DFT results

YAu2Zn2 (I4/mmm); r2SCAN; principal component of the electric field gradient at the yttrium site: 7.36 ×10²¹ V/m²; EFG asymmetry parameter η at the Y site: 0.00; principal component of the electric field gradient at the zinc site: -3.21 ×10²¹ V/m²; EFG asymmetry parameter η at the Zn site: 0.00; magnitude of CQ(Zn): 9.48 MHz; highest nuclear quadrupole resonance frequency of zinc: 2.84 MHz
K3MgIn3Br8 (#166); r2SCAN+rVV10; principal component of the electric field gradient at the potassium site: 1.19 ×10²¹ V/m²; EFG asymmetry parameter η at the K site: 0.54; magnitude of CQ(K): 1.73 MHz; highest nuclear quadrupole resonance frequency of potassium: 0.908 MHz; principal component of the electric field gradient at the magnesium site: -0.029 ×10²¹ V/m²; EFG asymmetry parameter η at the Mg site: 0.00
CsRbTlSb (#44); r2SCAN+rVV10; principal component of the electric field gradient at the cesium site: 8.05 ×10²¹ V/m²; EFG asymmetry parameter η at the Cs site: 0.15; magnitude of CQ(Cs): 0.668 MHz; highest nuclear quadrupole resonance frequency of cesium: 0.143 MHz; principal component of the electric field gradient at the rubidium site: -1.54 ×10²¹ V/m²; EFG asymmetry parameter η at the Rb site: 0.40
La8Ag (#139); r2SCAN; principal component of the electric field gradient at the silver site: -1.01 ×10²¹ V/m²; EFG asymmetry parameter η at the Ag site: 0.00
TlCuHfS3 (#63); r2SCAN; principal component of the electric field gradient at the thallium site: -5.36 ×10²¹ V/m²; EFG asymmetry parameter η at the Tl site: 0.42; principal component of the electric field gradient at the copper site: 0.30 ×10²¹ V/m²; EFG asymmetry parameter η at the Cu site: 0.90; magnitude of CQ(Cu): 1.62 MHz; highest nuclear quadrupole resonance frequency of copper: 0.911 MHz
Pb2(HF2)F3 (#63); r2SCAN+rVV10; principal component of the electric field gradient at the lead site: -8.66 ×10²¹ V/m²; EFG asymmetry parameter η at the Pb site: 0.25; principal component of the electric field gradient at the hydrogen site: 0.95 ×10²¹ V/m²; EFG asymmetry parameter η at the H site: 0.10; magnitude of CQ(H): 0.066 MHz; highest nuclear quadrupole resonance frequency of hydrogen: 0.051 MHz
Ag2HgGeTeSe3 (#8); r2SCAN+rVV10; principal component of the electric field gradient at the tellurium site: -46.1 ×10²¹ V/m²; EFG asymmetry parameter η at the Te site: 0.79
NaAlVF6 (#163); r2SCAN+U; principal component of the electric field gradient at the sodium site: 0.00 ×10²¹ V/m²; principal component of the electric field gradient at the aluminum site: 0.41 ×10²¹ V/m²; EFG asymmetry parameter η at the Al site: 0.00; magnitude of CQ(Al): 1.46 MHz; highest nuclear quadrupole resonance frequency of aluminum: 0.438 MHz; principal component of the electric field gradient at the vanadium site: 1.45 ×10²¹ V/m²